Calculated properties

DFT (PBEsol) run on SnHgZn2S4 in I-42m, -1% isotropic strain within the (001) plane finished: volume = 23 A^3/atom
r2SCAN meta-GGA run on La2CoFeSi4 in Amm2 finished: volume = 18 A^3/atom
r2SCAN+D3(BJ) run on ruthenium triiodide in P63/mcm finished: volume = 33 A^3/atom
r2SCAN meta-GGA run on La2Hf2SiO9 in C2/m finished: volume = 14 A^3/atom